Compound	Symmetry	Case	Method	Bader charge of Re (at the transition state) [e]	Magnetic moment of Re (at the transition state) [μB]	Relaxation volume (at the transition state) [Å³]	Shortest Re-B distance (at the transition state) [Å]
NbB2	P6/mmm	Re migration by the interstitial mechanism	DFT (r2SCAN)	-0.08	0	27.6	1.98